Compound & Space group & measured & Theory & Static k value \\
\hline
KNiAl2(PO4)3·2H2O & C2/c, monoclinic & - & r2SCAN+U and HSE06 & 7.2 \\
K2Mn(SO4)2·2H2O & P-1 & - & r2SCAN+U and HSE06 & 6.2 \\
BaMg5As4 & P-3m1, trigonal & - & r²SCAN & 19.6 \\
MgCuP & Pnma, orthorhombic & - & r²SCAN & 21.8 \\
Y2CBr2 & R-3m, rhombohedral & - & r2SCAN and r2SCAN+rVV10 & 24.6 \\
AgCrS2 & R3m, rhombohedral & - & r2SCAN and PBEsol+U & 19.0 \\
Al2Si2O5(OH)4 & P1 & static permittivity 9.1 (kaolinite, at 50 Hz) & r2SCAN and r2SCAN+rVV10 & 5.7 \\
RhSbSe4 & C2/m, monoclinic & - & r2SCAN and r2SCAN+rVV10 & 17.9 \\
Fe(TeO3)F & P21/c, monoclinic & - & r2SCAN+U and HSE06 & 12.6 \\
ordered Cd0.25Zn0.75Se & P-4m2, tetragonal & - & r2SCAN and r2SCAN+rVV10 & 9.6 \\
Ag2GeSiS4 & Pmn21, orthorhombic & - & r²SCAN & 22.5 \\
SnSe2 & I-42d, tetragonal & SnSe2 (P-3m1): static permittivity 23.2 (in the basal plane, infrared reflectivity) & r2SCAN and r2SCAN+rVV10 & 11.1 \\
ZnBr2 & I41/acd, tetragonal & - & r2SCAN and r2SCAN+rVV10 & 5.1 \\
NiGaF6 & R-3, rhombohedral & - & r2SCAN+U and PBEsol+U & 7.8 \\
ZnSbAsO6 & P-31c, trigonal & - & r²SCAN & 13.3 \\
Ag2CuFeO4 & P2/m & - & r2SCAN+U and HSE06 & 13.5 \\
Ga3AsS3 & Cm, monoclinic & - & r²SCAN & 10.1 \\
CuInAl4S8 & R3m & - & r²SCAN & 11.4 \\
gamma-SnF2 & P41212 & - & r²SCAN & 13.5 \\
ZnRhF5 & C2/c, monoclinic & - & r²SCAN & 8.5 \\
CaNbF6 & C2/m, monoclinic & - & r2SCAN and HSE06 & 5.3 \\
CuV3O8 & Cm, monoclinic & - & PBEsol+U & 20.5 \\
K2PdP2 & Cmcm, orthorhombic & - & r2SCAN and r2SCAN+rVV10 & 10.9 \\
C3H3KO3 & P21/c, monoclinic & - & r2SCAN and r2SCAN+rVV10 & 3.7 \\
Y3RhO6 & R-3, rhombohedral & - & r²SCAN & 12.2 \\
ZnTa2O6 & Pbcn, orthorhombic & static permittivity 38 (ceramic, 298 K) & r²SCAN & 40.4 \\
3R-ZnIn2S4 & - & - & r2SCAN and r2SCAN+rVV10 & 11.9 \\
BOF & Cm, monoclinic & - & r2SCAN and r2SCAN+rVV10 & 3.0 \\
PtP2O6 & Pmna, orthorhombic & - & r²SCAN & 4.6 \\
ScGaMoO6 & P42nm, tetragonal & - & r²SCAN & 41.8 \\
SrNiPdO4 & Imma, orthorhombic & - & r2SCAN+U and HSE06 & 10.6 \\
Bi3O4Br & Pnna, orthorhombic & - & r²SCAN & 23.1 \\